DFT results

InCsTe2 (space group C2/c), cell and ions relaxed in r2SCAN+rVV10 / G0W0 from HSE06 / calculated bandgap energy: 2.92 eV; vs experiment: InCsTe2 (I4/mcm): band gap = 2.16 eV
1T-CrTe2 (space group P-3m1) / r2SCAN meta-GGA / P-wave velocity: 2.79 km/s / shear wave velocity: 1.44 km/s / θ_Debye: 153 K
orthorhombic BaSi2O5 / B3LYP / optical dielectric constant: 2.51
MnSO4 (space group Cmcm) / r2SCANh / formation energy from the elements: -1.80 eV per atom; vs experiment: formation enthalpy = -1065.2 kJ/mol (orthorhombic)